When LuCaLi2F8 (No. 82) is calculated with r²SCAN, the mean Bader charge (Li) is 0.92 e, the mean Bader charge (Ca) is 1.70 e, the mean Bader charge (Lu) is 2.45 e and the mean Bader charge (F) is -0.75 e. When CaHgC2O6 (No. 148) is calculated with r²SCAN, the nearest neighbours (C–O) is 1.29 Å, the nearest neighbours (Ca–O) is 2.34 Å and the nearest neighbours (Hg–O) is 2.39 Å. We ran r²SCAN on PdAg6Au5 (C2/m) and found that its states at the Fermi level is 0.26 per eV per atom. When Mn2Fe4Al2C (P4/mmm) is calculated with r²SCAN, the mean Bader basin volume (Mn) is 12.1 Å³, the mean Bader basin volume (Fe) is 13.3 Å³, the mean Bader basin volume (Al) is 10.0 Å³ and the mean Bader basin volume (C) is 9.7 Å³.